electron-induced dipolar dissociation of gaseous CHF2CF2CHF2 into F⁻ and CHF2CF2CHF⁺, parent molecule: 1,1,2,2,3,3-hexafluoropropane / B2GP-PLYP-D3(BJ)//ωB97X-D3(BJ) (remark: not checked against measurements) / thermodynamic threshold (T = 0 K) 10.80 eV
amorphous Ga-Zn-O with Ga:Zn = 1:2, O atom (bonded to 1 Ga and 3 Zn; 3.92 Å from the defect) at interstitial H (charge -1; as H on metal; nearest metals Zn at 1.7 Å, Zn at 1.7 Å, Zn at 2.8 Å, Ga at 2.8 Å and Zn at 3.1 Å) / r2SCAN meta-GGA (remark: not checked against measurements; a learned potential made the glass; usually not the lowest form at this charge; without the cell's charged background, about 0.2 eV higher per unit of positive charge; with the core hole its sign may differ) / O 1s BE shift (initial state only) vs. mean O BE of the defect-free film -0.40 eV / initial-state oxygen 1s core-electron binding energy minus that of the same atom without the defect -0.08 eV
(10-14) facet of MgCl2, reaction Mg* + 2 Cl* + CH3OH(g) → Mg vacancy + MgCl(OCH3)(g) + HCl(g) at a top Mg atom (originally bonded to 5 Cl), 1.56 nm² cell / rev-vdW-DF2//r2SCAN+rVV10 (remark: r2SCAN+rVV10 missed its lab check on which materials etch) / ΔE_rxn per atom removed (overall reaction) 3.85 eV
a-SiO2 with a surface OH coverage of 4.1 per nm², reaction O-H* + Hf(NO3)4 → O-Hf(NO3)3* + HNO3 at a full inhibitor layer of (dimethylamino)trimethylsilane (bound by SiMe3(NMe2) + H* → SiC3H9* + C2H7N; 2.8 per nm²), less one molecule per cell,, 1.45 nm² cell, gas at 10 Pa / transition-state theory on rev-vdW-DF2//r2SCAN+rVV10 (remark: not checked against measurements; one patch of a glass that a learned potential made; the slab has a lower form; with estimated vibrations) / activation energy for reaction out of the adsorbed state from the Arrhenius equation at 250 °C 0.35 eV / log10 of the forward rate constant from the adsorbed state (s⁻¹) at 250 °C 9.7 / decadic logarithm of the reverse reaction rate constant, k in s⁻¹, at 250 °C 12.5 / activation energy from the local Arrhenius slope for gaseous product desorption at 250 °C 0.66 eV / log10 k in s⁻¹ for the product desorption step at 250 °C 11.6 / log10 of the reaction probability per surface collision at 250 °C -4.1
reaction H2* + Br* → HBr* + H* on Si/Ti-terminated C54-TiSi2(131) (axes a < b < c) / rev-vdW-DF2 (remark: not checked against measurements) / energy of reaction with all species adsorbed separately 2.01 eV
amorphous InGaZnO4, O atom (neighbours Ga at 1.89 Å (which has 4 O), Ga at 2.05 Å (5 O), In at 2.32 Å (5 O), In at 2.35 Å (5 O); 2.8 Å from the defect) at an O vacancy (charge 0; the missing O was bonded to 3 In and 1 Zn; nearest metals Zn at 1.6 Å, In at 1.6 Å, In at 2.3 Å, In at 2.5 Å and Ga at 3.6 Å) / r2SCAN meta-GGA (remark: such values missed their lab check; a learned potential made the glass) / ¹⁷O QCC (C_Q) 2.44 MHz / ηQ 0.70
Si(100)(2×1)-Cl, one Cl atop each dimer atom, etch step (*Si)SiCl3 → *SiCl + SiCl2(g) (SiCl2 leaving; once the site has reacted with 2 HCl), 1.18 nm² cell / r2SCAN+rVV10 (remark: this method missed its lab check on barriers; includes the strain of a crowded layer) / reaction barrier 1.71 eV / backward barrier from the adsorbed product state 0.70 eV
the gas-phase reaction AlH2(OEt) → AlH + EtOH / transition-state theory on r2SCAN-D4//PBE0-D3(BJ) (remark: not checked against measurements) / log10 k∞ (s⁻¹) at 200 °C -17.8 / log10 k∞ (s⁻¹) at 300 °C -12.3 / log10 k∞ (s⁻¹) at 400 °C -8.5